Simulation summary

Q: What does HSE06 with spin–orbit coupling give for antiperovskite Ca₃BiN?
A: The undoped Seebeck coefficient with scattering by density of states (300 K) is 741 μV/K, the undoped Seebeck coefficient with scattering by density of states (600 K) is 404 μV/K and the undoped Seebeck coefficient with scattering by density of states (900 K) is 277 μV/K.

Task: estimate the r2SCAN+U result for CuNiO₂ (#12) (at 600 K).
Answer: lattice thermal conductivity 12 W/(m K), isotopically pure lattice thermal conductivity 13 W/(m K), lattice thermal conductivity in 100 nm grains 8.3 W/(m K), lattice thermal diffusivity 3.1 mm²/s, isochoric heat capacity 4.06 MJ/(m³ K) and heat capacity weighted anharmonic linewidth percent of frequency 3.4

Q: What does r2SCAN with spin–orbit coupling give for free carriers (electrons) in AgCuIn₂Se₄ (#82) (remark: The undoped crystal's own electrons and holes change the coefficient by 10 μV/K or more up to 10¹⁸ per cm³ at 600 K and up to 10¹⁹ at 900 K, and the second set's often at heavier doping and lower temperature too. Those values hang on the gap, and on giving electrons and holes the same relaxation time. r2SCAN usually makes a gap too narrow. HSE06 gives these bands a gap of 0.77 eV)?
A: The Seebeck coefficient at 600 K (doping 1e+18 per cm³) is -114 μV/K and the Seebeck coefficient at 600 K (doping 1e+19 per cm³) is -91 μV/K.

Task: estimate the r2SCAN+U result for BaMn(PO4)2 (P-3) (at 600 K).
Answer: median speed (heat carriers along the best direction) 2.4 km/s and median lifetime (heat carriers along the best direction) 1.4 ps

Q: What does r2SCAN meta-GGA give for NiZr6Cl15 (Im-3m)?
A: The rms displacement along one axis at 0 K (Ni) is 0.040 Å, the rms displacement along one axis at 0 K (Zr) is 0.040 Å and the rms displacement along one axis at 0 K (Cl) is 0.060 Å.

Q: What does r2SCAN meta-GGA give for Ca₅MgS₆ (#12) (at 300 K)?
A: The frequency below which heat is carried (50%) is 84 cm-1 and the frequency below which heat is carried (90%) is 209 cm-1.

Q: What does r2SCAN with spin–orbit coupling give for holes in SbTeSe (C2/m) (remark: The undoped crystal's own electrons and holes change the coefficient by 10 μV/K or more up to 10¹⁹ per cm³ at 300 K, up to 10²⁰ at 600 K and up to 10²⁰ at 900 K, and the second set's often at heavier doping and lower temperature too. Those values, of which some even have their sign reversed, hang on the overlap, and on giving electrons and holes the same relaxation time. r2SCAN can close a real gap. HSE06 gives these bands a gap of 0.21 eV)?
A: The Seebeck coefficient at 900 K (doping 1e+18 per cm³) is -21 μV/K, the Seebeck coefficient at 900 K (doping 1e+19 per cm³) is -12 μV/K, the Seebeck coefficient at 900 K (doping 1e+20 per cm³) is 76 μV/K and the Seebeck coefficient at 900 K (doping 1e+21 per cm³) is 138 μV/K.

Q: What does HSE06 with spin–orbit coupling give for holes in the valence band of RbAsF₆ (rubidium hexafluoroarsenate) (#148) (remark: The holes are so heavy that they may hop rather than move in bands, which the calculation assumes)?
A: The Seebeck coefficient at 300 K (doping 1e+18 per cm³) is 855 μV/K, the Seebeck coefficient at 300 K (doping 1e+19 per cm³) is 657 μV/K, the Seebeck coefficient at 300 K (doping 1e+20 per cm³) is 458 μV/K and the Seebeck coefficient at 300 K (doping 1e+21 per cm³) is 261 μV/K.